First-principles data

| Crystal | Space group | Functional | Net magnetic moment [μB/atom] |
|---|---|---|---|
| Na₃H(CN₂) | P6₃/mmc, hexagonal | DFT-HSE06 | 0.00 |
| ZrCu₂Hg | Fm3̄m, cubic | r2SCAN+rVV10 | 0.00 |
| Y₂NiGa₃ | P3m1, trigonal | DFT-r2SCAN | 0.00 |
| HgSn₂ | I4/mmm, tetragonal | r2SCAN+rVV10 | 0.00 |
| CuZn₂ScS₄ | R3m, rhombohedral | DFT-r2SCAN | 0.00 |
| CaMgSi (calcium magnesium silicide) | F4̄3m, cubic | DFT-r2SCAN | 0.00 |
| Na₃AuO | Pm3̄m, cubic | DFT-r2SCAN | 0.00 |
| L12 Fe₃Ga | - | DFT-r2SCAN | 1.82 |